Calculated properties

HSE06 hybrid DFT gives Si substituting for Hf (SiHf) in baddeleyite-type hafnium oxide (spin magnetic moments of 1 and 0 μB in charge states -1 and -2, respectively) (remark: such values missed their lab check) an E_rel (q = -1, from the q = -2 geometry) of 1.25 eV, a SHR in charge state -1, from the geometry of charge state -2 of 24, an energy of the effective phonon mode at charge -1, 1D configuration coordinate for the -1/-2 transition of 47 meV, an E_rel (q = -2, from the q = -1 geometry) of 1.05 eV, a SHR in charge state -2, from the geometry of charge state -1 of 21 and an energy of the effective phonon mode at charge -2, 1D configuration coordinate for the -1/-2 transition of 42 meV.